thallium rhodium vanadium chloride (TlRhVCl6) in P312 / r2SCAN+U+rVV10 shifted to the HSE06 gap / refractive index at 589 nm (across c) 2.08 / refractive index at 589 nm (along c) 1.82
cesium potassium silver antimonide (CsKAgSb) in P2_1/m / r2SCAN+rVV10 shifted to the HSE06 gap / refractive index at 589 nm (at 28° from a) 2.73 / refractive index at 589 nm (at 44° from c) 3.45 / refractive index at 589 nm (along b) 4.15
γ-FeO2H in Cmcm / r2SCAN+U shifted to the HSE06 gap / refractive index at 589 nm (along a) 2.12 / refractive index at 589 nm (along b) 2.09 / refractive index at 589 nm (along c) 2.43; vs expt.: refractive index 2.2 (γ, lepidocrocite, at 589 nm, biaxial crystal)
Y3Mn2Sb3O14 in R-3m / r2SCAN+U shifted to the HSE06 gap / refractive index at 589 nm (across c) 1.98 / refractive index at 589 nm (along c) 1.99
potassium barium tin telluride (K2BaSnTe4) in I-42m / r2SCAN+rVV10 shifted to the HSE06 gap / refractive index at 589 nm (across c) 2.98 / refractive index at 589 nm (along c) 3.01
C12H17IO3 in P2_1 / r2SCAN+rVV10 shifted to the HSE06 gap / refractive index at 589 nm (nearly perpendicular to the bc plane) 1.64 / refractive index at 589 nm (along b) 1.67 / refractive index at 589 nm (at 7° from c) 1.78
Cd4SF6 in P4_2/nmc / r2SCAN shifted to the HSE06 gap / refractive index at 589 nm (across c) 1.81 / refractive index at 589 nm (along c) 1.79
calcium indium phosphide (Ca3In2P4) in C2/c / r2SCAN shifted to the HSE06 gap / refractive index at 589 nm (at 39° from a) 3.29 / refractive index at 589 nm (along b) 3.35 / refractive index at 589 nm (at 38° from c) 3.38
Ag2CoScF7 in Imma / r2SCAN+U shifted to the HSE06 gap / refractive index at 589 nm (along a) 1.63 / refractive index at 589 nm (along b) 1.62 / refractive index at 589 nm (along c) 1.62
lithium silver phosphide (LiAgP2) in Cc / r2SCAN shifted to the HSE06 gap / refractive index at 589 nm (at 21° from a) 3.94 / refractive index at 589 nm (along b) 4.39 / refractive index at 589 nm (at 55° from c) 4.29
Bi2BrF5 in Immm / r2SCAN shifted to the HSE06 gap / refractive index at 589 nm (along a) 2.10 / refractive index at 589 nm (along b) 1.89 / refractive index at 589 nm (along c) 2.21
AlC3NS2Cl5 in P-1 / r2SCAN+rVV10 shifted to the HSE06 gap / refractive index at 589 nm (at 46° from b) 1.54 / refractive index at 589 nm (at 45° from b) 1.88 / refractive index at 589 nm (at 47° from c) 2.74